alpha-quartz silicon dioxide, fluorine atom occupying an oxygen lattice site, charge +1, C1 symmetry, atom: the defect's F, with 2 Si as neighbours
functional: HSE06 at r2SCAN's lattice
Einstein wavenumber ν̃_E in the stiffest direction with the remaining atoms held fixed: 546 cm^-1

4H-silicon carbide, hydrogen in an interstitial position adjacent to silicon on the carbon site, 4H polytype, charge -1, Cs symmetry, atom: the defect's H, with 3 Si as neighbours
functional: r²SCAN
Einstein wavenumber ν̃_E in the stiffest direction with the remaining atoms held fixed: 1911 cm^-1
ν̃_E (intermediate-stiffness axis, all other atoms fixed): 1429 cm^-1
single-atom vibrational frequency in the softest direction with all other atoms frozen: 1321 cm^-1